DFT results

Crystal & Case & Theory & Remark & Stable charge with the Fermi level at the VBM of amorphous InGaZn4O7 [e] & Stable charge with the Fermi level at the CBM of amorphous InGaZn4O7 [e] \\
\hline
oxygen vacancy (V_O) close to the interface between amorphous Al$_2$O$_3$ and amorphous InGaZn$_4$O$_7$ & 4-coordinated site (all Zn) in amorphous InGaZn$_4$O$_7$, 2.2 Å away from interface 1 & TASK & one site in one model; shallow levels aren't counted; a lower structure may be missing & 2 & 0.00 \\